First-principles data

Calculations on ZnAu8 in I4/mmm, no. 139 with DFT (r2SCAN) yield a mean Bader basin volume (Au) of 17.9 Å³ and a mean Bader basin volume (Zn) of 11.4 Å³.

With DFT (r2SCAN), we obtain for lanthanum rhodate in Imma, no. 74 a mean Bader basin volume (La) of 17.6 Å³, a mean Bader basin volume (Rh) of 11.5 Å³ and a mean Bader basin volume (O) of 11.1 Å³.

With DFT (r2SCAN), we obtain for Au6HfSc in C2/m, no. 12 a mean Bader basin volume (Sc) of 10.3 Å³, a mean Bader basin volume (Hf) of 12.8 Å³ and a mean Bader basin volume (Au) of 20.2 Å³.

With DFT (r2SCAN), we obtain for IrNi8Y3 in R-3m, no. 166 a mean Bader basin volume (Y) of 14.1 Å³, a mean Bader basin volume (Ni) of 13.7 Å³ and a mean Bader basin volume (Ir) of 21.9 Å³.

Calculations on NbMn2Si in Fm-3m, no. 225 with DFT (r2SCAN) yield a mean Bader basin volume (Mn) of 12.1 Å³, a mean Bader basin volume (Nb) of 14.9 Å³ and a mean Bader basin volume (Si) of 17.1 Å³.

With DFT (r2SCAN), we obtain for HfPt5Al in P4/mmm a mean Bader basin volume (Hf) of 11.3 Å³, a mean Bader basin volume (Pt) of 19.4 Å³ and a mean Bader basin volume (Al) of 4.4 Å³.

With DFT (r2SCAN), we obtain for Ce3As2N2 in C2/m, no. 12 a mean Bader basin volume (Ce) of 18.8 Å³, a mean Bader basin volume (As) of 30.9 Å³ and a mean Bader basin volume (N) of 13.8 Å³.

Calculations on C11H17ClO3Pd in P-1 with r²SCAN+rVV10 yield a mean Bader basin volume (Pd) of 21.1 Å³, a mean Bader basin volume (H) of 6.6 Å³, a mean Bader basin volume (C) of 8.4 Å³, a mean Bader basin volume (O) of 16.8 Å³ and a mean Bader basin volume (Cl) of 30.1 Å³.

With DFT (r2SCAN), we obtain for CoPdPt14 in Amm2 a mean Bader basin volume (Co) of 10.1 Å³, a mean Bader basin volume (Pd) of 13.8 Å³ and a mean Bader basin volume (Pt) of 15.6 Å³.

With r²SCAN+rVV10, we obtain for C5H7NO in P21/c a mean Bader basin volume (C) of 8.8 Å³, a mean Bader basin volume (H) of 5.6 Å³, a mean Bader basin volume (O) of 18.1 Å³ and a mean Bader basin volume (N) of 16.3 Å³.

With DFT (r2SCAN), we obtain for InCu2Ca2 in Cmmm, no. 65 a mean Bader basin volume (Ca) of 14.6 Å³, a mean Bader basin volume (Cu) of 22.8 Å³ and a mean Bader basin volume (In) of 37.8 Å³.

Calculations on RbCuF4 in P21/c with DFT (r2SCAN) yield a mean Bader basin volume (Rb) of 26.3 Å³, a mean Bader basin volume (Cu) of 7.6 Å³ and a mean Bader basin volume (F) of 14.3 Å³.

With DFT (r2SCAN), we obtain for Mn2PaSi2C in P4/mmm, no. 123 a mean Bader basin volume (Pa) of 19.3 Å³, a mean Bader basin volume (Mn) of 10.2 Å³, a mean Bader basin volume (Si) of 16.2 Å³ and a mean Bader basin volume (C) of 10.3 Å³.

Calculations on In3CuPd2Mg3 in P-62m, no. 189 with DFT (r2SCAN) yield a mean Bader basin volume (Mg) of 6.3 Å³, a mean Bader basin volume (Pd) of 27.6 Å³, a mean Bader basin volume (Cu) of 18.1 Å³ and a mean Bader basin volume (In) of 24.1 Å³.

With DFT (r2SCAN), we obtain for Ga8Pt3Ba3 in Immm, no. 71 a mean Bader basin volume (Ba) of 26.4 Å³, a mean Bader basin volume (Pt) of 25.8 Å³ and a mean Bader basin volume (Ga) of 20.2 Å³.

Calculations on AlAuCu in I4mm, no. 107 with DFT (r2SCAN) yield a mean Bader basin volume (Cu) of 13.7 Å³, a mean Bader basin volume (Au) of 22.7 Å³ and a mean Bader basin volume (Al) of 6.7 Å³.

Calculations on BaAu2Zn in Pnma with DFT (r2SCAN) yield a mean Bader basin volume (Ba) of 25.5 Å³, a mean Bader basin volume (Au) of 26.9 Å³ and a mean Bader basin volume (Zn) of 15.6 Å³.

With DFT (r2SCAN), we obtain for NiCaAs2 in P4/nmm, no. 129 a mean Bader basin volume (Ca) of 13.4 Å³, a mean Bader basin volume (Ni) of 13.0 Å³ and a mean Bader basin volume (As) of 25.1 Å³.

With r²SCAN+rVV10, we obtain for Cs3In2I7 in I4/mmm a mean Bader basin volume (Cs) of 42.8 Å³, a mean Bader basin volume (In) of 21.1 Å³ and a mean Bader basin volume (I) of 52.7 Å³.

Calculations on W8LaO24 in I4/mmm, no. 139 with r²SCAN+U yield a mean Bader basin volume (La) of 16.4 Å³, a mean Bader basin volume (W) of 8.9 Å³ and a mean Bader basin volume (O) of 14.4 Å³.

Calculations on L12 ZnPt3 with DFT (r2SCAN) yield a mean Bader basin volume (Pt) of 16.5 Å³ and a mean Bader basin volume (Zn) of 9.7 Å³.

With DFT (r2SCAN), we obtain for ScTaSn in P4/nmm a mean Bader basin volume (Sc) of 12.6 Å³, a mean Bader basin volume (Ta) of 19.9 Å³ and a mean Bader basin volume (Sn) of 32.1 Å³.

With r²SCAN+U, we obtain for Cu2AcLa3O8 in P4mm, no. 99 a mean Bader basin volume (La) of 17.9 Å³, a mean Bader basin volume (Cu) of 12.6 Å³, a mean Bader basin volume (Ac) of 20.7 Å³ and a mean Bader basin volume (O) of 13.3 Å³.

Calculations on AlIn3Te4 in Pmn2_1, no. 31 with r²SCAN+rVV10 yield a mean Bader basin volume (In) of 27.1 Å³, a mean Bader basin volume (Al) of 9.3 Å³ and a mean Bader basin volume (Te) of 42.8 Å³.